DFT results

Q: What does HSE06-D3(BJ)//r²SCAN+rVV10 give for the etch step (*O)3SiH + HCl(g) → (*O)2SiHCl + *OH (HCl breaking the Si-O back bond) on α-cristobalite SiO2(101) with 4.9 Si-H per nm² (1.63 nm² cell)?
A: The calculated initial thin-slab band gap including surface states is 8.43 eV, the E_HOMO (slab, before reaction, vs. vacuum) is -8.94 eV, the energy of the lowest unoccupied state of the initial slab, referenced to vacuum is -0.51 eV, the calculated energy gap E_g of the thin slab with its surface states at the transition state is 7.06 eV and the calculated post-reaction thin-slab bandgap (products adsorbed, surface states included) is 7.75 eV.